Calculated properties

rev-vdW-DF2 predicts that AlS (C2/m) has an atomic volume of 21.9 Å^3/atom. HSE06 hybrid DFT gives SnAuAg(110) surface (F-43m, cubic) (6.8 Å film) an electron work function of 4.38 eV. MACE-MPA-0+D3(BJ) (machine-learned potential) predicts that BiAsSe2S (C2/m, monoclinic) has an atomic volume of 24.6 Å^3/atom. r2SCAN meta-GGA gives a W substitutional on Ge in Hf3Ge2 (P4/mbm, tetragonal) (1 in 12) a lattice constant a of 7.151 angstrom, a cell parameter along the c axis of 3.704 angstrom, a mean distance between the dopant and its 9 nearest neighbours of 2.788 angstrom and a ΔV_atom/V_atom of 1.013 %.